Calculated properties

GGA-PBEsol run on tetragonal MoSi2 (space group I4/mmm), interstitial Mo (Mo_i) (remark: the same calculation in r2SCAN missed its lab check on diffusion in compounds; its lowest form is Mo on Si's site plus Si interstitial; a lower path may exist; may not be converged with the cell's size) finished: basal-plane diffusion activation energy Q, E_f + E_m, stoichiometric composition at 300 °C = 9.79 eV, activation energy for diffusion along c (formation + migration), stoichiometric crystal at 300 °C = 11.07 eV
GGA-PBEsol run on the W adatom on Si/W-terminated C11b WSi2(103), ideal cut (remark: the same calculation in r2SCAN missed its lab check on pure metals' adatoms; its lowest form is W on Si's site plus Si adatom; this ideal face wouldn't be stable in equilibrium; may not be converged with the cell's size) finished: effective diffusion barrier along [010], formation energy plus migration barrier, stoichiometric crystal at 300 °C = 2.33 eV